Simulation summary

When tetragonal PtNi6Au (P4/mmm) (-2.25% biaxial strain in the (001) plane, other dimensions held) is calculated with DFT-PBEsol, the magnetic moment is 0.47 μB per atom.
When monoclinic In3Al3As4P2 (Cm) is calculated with DFT-HSE06, the calculated smallest direct gap is 1.676 eV.
We ran DFT-r2SCAN on orthorhombic CdMn2SSe2 (Imm2) (on the lattice of CdZn2SSe2) and found that its largest spin moment on one atom is 4.402 μB.
We ran DFT-r2SCAN on tetragonal CaZrPb2O6 (P4mm) and found that its formation energy is -2.27 eV per atom.
We ran DFT-r2SCAN on monoclinic ordered Mg0.125Zn0.875O (Cm) (-1.6% biaxial strain in the (100) plane) and found that its calculated smallest direct gap is 1.516 eV.
We ran DFT-PBEsol on tetragonal Mg2SnZn2Te5 (I-4m2) and found that its calculated band gap is 0.69 eV.
We ran MS1 on tetragonal Ti2MoNi (P4/mmm) and found that its density of states within about 0.2 eV of the Fermi level is 0.900 states/eV per atom and its mean Fermi velocity is 3.157 10⁵ m/s.
When tetragonal EuSrTi2O6 (I-42m) (at 2 GPa) is calculated with DFT-HSE06, the largest spin moment on one atom is 6.621 μB.
When trigonal Mg3S2Te (P-3m1) is calculated with PBE0, the calculated smallest direct gap is 2.460 eV.
When tetragonal LaSc4Ga5 (P4/mmm) is calculated with PET-OMAD-S (machine-learned potential), the lowest optical phonon at the zone centre (negative if imaginary) is 58.68 cm⁻¹.
When tetragonal Sc2Pd9Ga (P4/mmm) is calculated with MACE-MPA-0 (machine-learned potential), the lowest optical phonon at the zone centre (negative if imaginary) is 66.34 cm⁻¹.
When rhombohedral SnAsS3 (R-3) (on the lattice of SnPS3) is calculated with rev-vdW-DF2, the hole mass (harmonic mean over directions) is 0.726 m_e.
We ran HSE06+D3(BJ) on hexagonal PtMo2Se4Te2 (P-6m2) and found that its density of states within about 0.2 eV of the Fermi level is 0.204 states/eV per atom.
When tetragonal MoMnAs (P4/nmm) is calculated with AM05 (remark: doubtful: it includes the strain energy of another functional's geometry), the energy relative to the F-43m order is 294.4 meV/atom.
When tetragonal MgCu2I4 (I-42m) is calculated with GFN1-xTB (tight binding) (remark: without LO-TO splitting), the highest zone-center phonon is 250 cm⁻¹.
When tetragonal Al2AsBi (I-42d) is calculated with DFT-r2SCAN, the calculated smallest direct gap is 1.155 eV.
We ran B1WC on cubic Sr6SnO8 (Fm-3m) and found that its volume is 17.0 Å³ per atom.
When cubic Au7Co (Fm-3m) is calculated with HLE17 (remark: not the ground state), the magnetic moment is 0.22 μB per atom.
We ran DFT-HSE06 on hexagonal CsY2TlS4 (P-6m2) and found that its volume is 27.5 Å³ per atom.
When orthorhombic Fe5Pt4Ni (Pmmm) is calculated with DFT-r2SCAN, the magnetic moment is 1.80 μB per atom.
We ran PET-MAD-S 1.6 (machine-learned potential) on orthorhombic In3BP4 (Imm2) (+2.4% biaxial strain in the (001) plane, other dimensions held) and found that its energy relative to the unstrained cell is 9.992 meV/atom and its mean in-plane stress, positive in tension is 2.777 GPa.
When tetragonal YHf4Ni5 (P4/mmm) is calculated with DFT-r2SCAN (remark: doubtful: two programs disagree under PBEsol), the reflectance at 589 nm is 42.33 %, the refractive index at 589 nm is 2.376, the extinction coefficient at 589 nm is 2.254 and the extinction coefficient at 193 nm is 2.407.
When orthorhombic HfAlGe (Cmcm) (+1.5% biaxial strain in the (001) plane) is calculated with LAK, the volume is 18.4 Å³ per atom.
We ran DFT-PBEsol on monoclinic AlAu3O6 (C2/m) and found that its volume is 12.4 Å³ per atom.